Simulation summary

| Compound | Space group | Theory | Result |
|---|---|---|---|
| intermetallic Ag6ZnGa8 | R-3, #148 | DFT-r2SCAN | unscreened intraband plasma energy 4.85 eV; unscreened plasma energy (minimum over polarisation directions) 4.74 eV; energy of the lowest-lying plasmon 12.84 eV; negative of the ratio of the real to the imaginary part of the permittivity at 633 nm 0.64; absorptance averaged over the solar spectrum in the opaque limit 24 %; visible light transmittance of a 10 nm film 14 % |
| yttrium platinum silicide (YPtSi) | I41md, #109 | DFT-r2SCAN | unscreened intraband plasma energy 4.40 eV; unscreened plasma energy (minimum over polarisation directions) 4.06 eV; energy of the lowest-lying plasmon 15.69 eV; negative of the ratio of the real to the imaginary part of the permittivity at 633 nm 0.56; absorptance averaged over the solar spectrum in the opaque limit 43 %; visible light transmittance of a 10 nm film 42 % |
| calcium magnesium zinc germanide (Ca2MgZn4Ge3) | P-4m2, #115 | DFT-r2SCAN | unscreened intraband plasma energy 3.65 eV; unscreened plasma energy (minimum over polarisation directions) 1.54 eV; energy of the lowest-lying plasmon 13.66 eV; absorptance averaged over the solar spectrum in the opaque limit 47 %; visible light transmittance of a 10 nm film 20 %; width of the energy range where the principal components of Re ε differ in sign 0.54 eV |
| intermetallic CaYGa4 | P6/mmm, #191 | DFT-r2SCAN | unscreened intraband plasma energy 3.56 eV; unscreened plasma energy (minimum over polarisation directions) 2.24 eV; energy of the lowest-lying plasmon 13.56 eV; absorptance averaged over the solar spectrum in the opaque limit 51 %; visible light transmittance of a 10 nm film 29 %; width of the energy range where the principal components of Re ε differ in sign 0.00 eV |
| AuSc6Se3S2 | C2/m, #12 | DFT-r2SCAN | unscreened intraband plasma energy 2.39 eV; unscreened plasma energy (minimum over polarisation directions) 2.10 eV; energy of the lowest-lying plasmon 3.09 eV; photon-energy span of the clear window above the plasmon 0.00 eV; negative of the ratio of the real to the imaginary part of the permittivity at 633 nm 0.52; absorptance averaged over the solar spectrum in the opaque limit 46 % |
| intermetallic MgZr2Pt2 | P4/mbm, #127 | DFT-r2SCAN | unscreened intraband plasma energy 3.80 eV; unscreened plasma energy (minimum over polarisation directions) 3.19 eV; energy of the lowest-lying plasmon 10.33 eV; negative of the ratio of the real to the imaginary part of the permittivity at 633 nm 0.06; absorptance averaged over the solar spectrum in the opaque limit 41 %; visible light transmittance of a 10 nm film 26 % |
| Nb6GaSb | Pm-3 | DFT-r2SCAN | unscreened intraband plasma energy 3.44 eV; energy of the lowest-lying plasmon 19.48 eV; absorptance averaged over the solar spectrum in the opaque limit 39 %; visible light transmittance of a 10 nm film 19 %; average interband contribution to Im(ε) in the 800–2500 nm range 48 |
| CaMo6S8 | R-3 | DFT-r2SCAN | unscreened intraband plasma energy 1.55 eV; unscreened plasma energy (minimum over polarisation directions) 1.48 eV; energy of the lowest-lying plasmon 21.25 eV; absorptance averaged over the solar spectrum in the opaque limit 63 %; visible light transmittance of a 10 nm film 26 %; width of the energy range where the principal components of Re ε differ in sign 0.00 eV |
| plutonium antimonide (PuSb) | P4/mmm, #123 | r²SCAN+rVV10 | unscreened intraband plasma energy 2.11 eV; unscreened plasma energy (minimum over polarisation directions) 1.94 eV; energy of the lowest-lying plasmon 14.42 eV; absorptance averaged over the solar spectrum in the opaque limit 51 %; visible light transmittance of a 10 nm film 32 %; width of the energy range where the principal components of Re ε differ in sign 0.00 eV |
| intermetallic PdPt6Al | P4/mmm, #123 | DFT-r2SCAN | unscreened intraband plasma energy 5.50 eV; unscreened plasma energy (minimum over polarisation directions) 5.12 eV; negative of the ratio of the real to the imaginary part of the permittivity at 633 nm 0.66; absorptance averaged over the solar spectrum in the opaque limit 27 %; visible light transmittance of a 10 nm film 19 %; width of the energy range where the principal components of Re ε differ in sign 0.00 eV |
| titanium platinum nitride (Ti3PtN) | Cmcm, #63 | DFT-r2SCAN | unscreened intraband plasma energy 3.25 eV; unscreened plasma energy (minimum over polarisation directions) 2.34 eV; energy of the lowest-lying plasmon 14.20 eV; absorptance averaged over the solar spectrum in the opaque limit 42 %; visible light transmittance of a 10 nm film 23 %; width of the energy range where the principal components of Re ε differ in sign 0.00 eV |
| intermetallic Y6ZnAl5 | Cmmm, #65 | DFT-r2SCAN | unscreened intraband plasma energy 3.35 eV; unscreened plasma energy (minimum over polarisation directions) 3.17 eV; energy of the lowest-lying plasmon 13.50 eV; negative of the ratio of the real to the imaginary part of the permittivity at 633 nm 0.04; absorptance averaged over the solar spectrum in the opaque limit 43 %; visible light transmittance of a 10 nm film 17 % |
| ZnInGa | C2/m | DFT-r2SCAN | unscreened intraband plasma energy 7.73 eV; unscreened plasma energy (minimum over polarisation directions) 6.60 eV; energy of the lowest-lying plasmon 12.12 eV; negative of the ratio of the real to the imaginary part of the permittivity at 633 nm 1.3; absorptance averaged over the solar spectrum in the opaque limit 16 %; visible light transmittance of a 10 nm film 10 % |
| holmium ruthenium silicide (HoRu2Si2) | I4/mmm, #139 | DFT-r2SCAN | unscreened intraband plasma energy 4.74 eV; unscreened plasma energy (minimum over polarisation directions) 4.27 eV; energy of the lowest-lying plasmon 18.37 eV; absorptance averaged over the solar spectrum in the opaque limit 48 %; visible light transmittance of a 10 nm film 30 %; width of the energy range where the principal components of Re ε differ in sign 0.00 eV |
| intermetallic SrPtZn2 | Pnma, #62 | DFT-r2SCAN | unscreened intraband plasma energy 3.11 eV; unscreened plasma energy (minimum over polarisation directions) 2.69 eV; energy of the lowest-lying plasmon 11.28 eV; negative of the ratio of the real to the imaginary part of the permittivity at 633 nm 0.20; absorptance averaged over the solar spectrum in the opaque limit 44 %; visible light transmittance of a 10 nm film 31 % |
| scandium platinum antimonide (ScPt5Sb) | P4/mmm, #123 | DFT-r2SCAN | unscreened intraband plasma energy 2.52 eV; unscreened plasma energy (minimum over polarisation directions) 2.23 eV; energy of the lowest-lying plasmon 11.98 eV; absorptance averaged over the solar spectrum in the opaque limit 38 %; visible light transmittance of a 10 nm film 10 %; width of the energy range where the principal components of Re ε differ in sign 0.00 eV |